Ni₃CoSi₈ (C2/m) (+1% uniaxial strain parallel to [010]) was studied in LDA, where its electronic DOS in a window of about ±0.4 eV centered on the Fermi energy equals 0.197 states/eV per atom, its E(ε) − E(0) equals 0.728 meV/atom and its σ (uniaxial, tension positive) equals 1.948 GPa. Al₂Sc₃YN₆ (Cm) (-0.5% uniaxial strain parallel to [001]) was studied in GGA-PBE, where its E(ε) − E(0) equals 0.198 meV/atom, its σ (uniaxial, tension positive) equals -1.006 GPa and its hole eff. mass (directional harmonic avg.) equals 0.496 mₑ. Within optB88-vdW, Cd₃SSe₂ (I-4m2) is found to have a lowest zone-centre optic mode frequency (negative when imaginary) of 37.63 cm⁻¹. Within GGA-PBE, ZrAl₂PbO₆ (R32) is found to have an average electron effective mass of 1.36 mₑ.